Computed values

r²SCAN+rVV10 run on monoclinic RaCa4Te5 (C2/m) finished: energy spacing of the two uppermost valence bands = 0.00 eV